DFT results

Task: estimate the r2SCAN+rVV10 result for Bi2Sr4Sb (I-42d).
Answer: mean Bader basin volume (Sr) 21.9 Å³, mean Bader basin volume (Bi) 55.8 Å³ and mean Bader basin volume (Sb) 54.7 Å³